[r²SCAN+rVV10] Bi2MgSc (P-3m1): magnetization M = 0.00 μB per atom
[r²SCAN] Br3CdIn (Pnma): magnetization M = 0.00 μB per atom
[r²SCAN+rVV10] GaHg2NaTe4 (I-42m): magnetization M = 0.00 μB per atom
[r²SCAN] Cs6W2O9 (Fm-3m): magnetization M = 0.00 μB per atom
[HSE] Ba3Nb3O12Sc (R-3m): magnetization M = 0.00 μB per atom
[r²SCAN] Bi18CIn5Zr30 (P-31m): magnetization M = 0.00 μB per atom
[r²SCAN+rVV10] AsLiSeSi (Pca21): magnetization M = 0.00 μB per atom
[vdW-DF-cx] BCsP4Si3 (P1): magnetization M = 0.00 μB per atom
[r²SCAN+rVV10] Na3W10Si16 (I4/mmm) (remark: the magnetic order is undecided): magnetization M = 0.04 μB per atom
[HSE] AlCrO6V2 (Ibca): magnetization M = 0.00 μB per atom
[r²SCAN+rVV10] K3SnTe3 (C2/m): magnetization M = 0.00 μB per atom
[r²SCAN] GeNi4Sn (P21/m): magnetization M = 0.00 μB per atom